According to r²SCAN+rVV10, a free-standing (111) film of 5 cation layers cut from polar orthorhombic (Pca21) ZrO2 (polar axis c, with 2 H2O taken up on each face and 1 × (H⁺ taken off on the positive face and H⁺ added on the negative face) per 46 Å² cell) (remark: not checked against measurements) has a surface stress f$_{xx}$ (x along the 7.17 Å cell edge, tensile > 0) of 2.92 N/m, a surface stress ⊥ 7.17 Å cell edge (+ tensile, − compressive) of 2.24 N/m and a surface shear stress magnitude along the 7.17 Å cell vector of 0.36 N/m.